DFT results

Ga2Al3PN4 (space group R3m) / optB88-vdW / electronic DOS in a window of about ±0.2 eV centered on the Fermi energy 0.081 states/eV per atom
CaScS<sub>2</sub> (space group P6<sub>3</sub>/mmc) / HSE / electronic DOS in a window of about ±0.2 eV centered on the Fermi energy 0.364 states/eV per atom
molybdenum disilicide (space group P4/mmm) / rev-vdW-DF2 / electronic DOS in a window of about ±0.2 eV centered on the Fermi energy 0.621 states/eV per atom
SrMgAgSn<sub>2</sub> (space group I-4m2) / OFR2 / electronic DOS in a window of about ±0.2 eV centered on the Fermi energy 0.220 states/eV per atom
BaMgSb (space group I4/mmm) / TM / electronic DOS in a window of about ±0.2 eV centered on the Fermi energy 0.245 states/eV per atom
MoNi2Al (space group P63/mmc) / GGA-PBEsol / electronic DOS in a window of about ±0.2 eV centered on the Fermi energy 0.912 states/eV per atom / Voigt–Reuss–Hill shear modulus 92.53 GPa / VRH Young's modulus 242.4 GPa / elastic constant C<sub>11</sub> 332.2 GPa / elastic constant C<sub>12</sub> 152.7 GPa / elastic constant C<sub>13</sub> 135.4 GPa
Sr2FeAuO6 (space group R-3) / r2SCAN+SOC (remark: not the ground state) / electronic DOS in a window of about ±0.2 eV centered on the Fermi energy 0.203 states/eV per atom / maximum site-projected spin moment 3.252 μB / magnitude of the largest atomic orbital magnetic moment 0.062 μB
MoRuSi (space group I4mm) / GGA-PBEsol / electronic DOS in a window of about ±0.2 eV centered on the Fermi energy 0.588 states/eV per atom / average v<sub>F</sub> 3.835 10⁵ m/s / Voigt–Reuss–Hill shear modulus 127.0 GPa / VRH Young's modulus 330.4 GPa / elastic constant C<sub>11</sub> 442.4 GPa / elastic constant C<sub>12</sub> 193.1 GPa